Simulation summary

We ran PBEsol on InSc7N8 (space group #139) (remark: without LO-TO splitting) and found that its maximum zone-center phonon frequency (no LO-TO splitting) is 619 cm^-1.

When PbK2Br4 (space group #12) is calculated with optPBE-vdW (remark: doubtful: it relaxed to a cell whose proportions differ from the given one's by over 8%; without LO-TO splitting), the maximum zone-center phonon frequency (no LO-TO splitting) is 134 cm^-1.

We ran r2SCAN on Ta2O5 (space group #65) (under biaxial strain of +1% in the (001) plane) (remark: without LO-TO splitting) and found that its maximum zone-center phonon frequency (no LO-TO splitting) is 816 cm^-1.

When orthorhombic GeS (space group Pnma) (+1.6% uniaxial strain along [001], other dimensions held) is calculated with LDA (remark: doubtful: it relaxed to a cell whose proportions differ from the given one's by over 8%; without LO-TO splitting), the maximum zone-center phonon frequency (no LO-TO splitting) is 316 cm^-1.

When ZrPtIn (space group P-62m) is calculated with HSE06 (remark: without LO-TO splitting), the maximum zone-center phonon frequency (no LO-TO splitting) is 212 cm^-1.

When ZnAg2SiO4 (space group #82) is calculated with SevenNet-l3i5 (machine-learned potential) (remark: without LO-TO splitting), the maximum zone-center phonon frequency (no LO-TO splitting) is 832 cm^-1.

When α′-InAg3 (+1.8% shear, axes [110] and [001]) is calculated with LDA (remark: without LO-TO splitting), the maximum zone-center phonon frequency (no LO-TO splitting) is 166 cm^-1.

We ran PET-OMat-S (machine-learned potential) on B2PAs (space group #115) (+1.5% (100) biaxial strain, out-of-plane dimension fixed) (remark: without LO-TO splitting) and found that its maximum zone-center phonon frequency (no LO-TO splitting) is 726 cm^-1.